Task: estimate the HSE06 result for neutral V(Pt) in Rh6PtGa in C2/m (32-atom host supercell, chemical potentials taken from the elemental phases) (remark: doubtful: it includes the strain energy of another functional's geometry).
Answer: formation energy E_f 1.79 eV

Task: estimate the r2SCAN result for neutral V(Sc) (next to 12 Cu, 3 Pd and 1 Sc) in Sc3PdCu8 in P3m1 (36-atom host supercell, chemical potentials taken from the elemental phases).
Answer: formation energy E_f 3.39 eV

Task: estimate the BEEF-vdW result for neutral Bi(Rh) in RhAu2Bi4 in C2/m (28-atom host supercell, chemical potentials taken from the elemental phases) (remark: doubtful: it includes the strain energy of another functional's geometry).
Answer: formation energy E_f 2.39 eV

Task: estimate the LDA result for neutral Cu(i) in ordered In0.2Al0.8As0.8Sb0.2 in R3m (40-atom host supercell, chemical potentials taken from the elemental phases) (remark: doubtful: it includes the strain energy of another functional's geometry).
Answer: formation energy E_f 1.46 eV

Task: estimate the MACE-MPA-0 (machine-learned potential) result for neutral Li(i) in CrPSe4 in P-1 (36-atom host supercell, chemical potentials taken from the elemental phases) (remark: doubtful: it includes the strain energy of another functional's geometry).
Answer: formation energy E_f -1.43 eV

Q: What does MACE-MPA-0 (machine-learned potential) give for a neutral O vacancy (3-fold site) in KH3O2 in P21/c (24-atom cell, from the pure elements)?
A: The formation energy E_f is 4.39 eV.

Q: What does HSE06 give for a neutral Sb interstitial in Sr2YRh4Sb3 in P-4m2 (30-atom cell, from the pure elements) (remark: doubtful: it includes the strain energy of another functional's geometry)?
A: The formation energy E_f is 0.73 eV.

Task: estimate the optB88-vdW result for neutral V(Ba) in Ba2SrZn2Ga2 in R-3m (28-atom host supercell, chemical potentials taken from the elemental phases) (remark: doubtful: it includes the strain energy of another functional's geometry).
Answer: formation energy E_f 2.11 eV

Q: What does PBEsol give for neutral Ba(i) in BaScIrO6 in P312 (27-atom host supercell, chemical potentials taken from the elemental phases)?
A: The formation energy E_f is -4.52 eV.

Q: What does PBEsol give for neutral V(Ga) in TiIr4Zn2Ga in P4/mmm (32-atom host supercell, chemical potentials taken from the elemental phases)?
A: The formation energy E_f is 3.64 eV.

Task: estimate the r²SCAN+SOC result for neutral V(I) in BaTeI in C2/m (30-atom host supercell, chemical potentials taken from the elemental phases) (remark: doubtful: it includes the strain energy of another functional's geometry).
Answer: formation energy E_f 2.88 eV

Task: estimate the PBEsol result for neutral V(Au) (site 3 of 3) in Au5Ag in P4/mmm (supercell of 24 atoms, under silver-rich conditions).
Answer: formation energy E_f 0.78 eV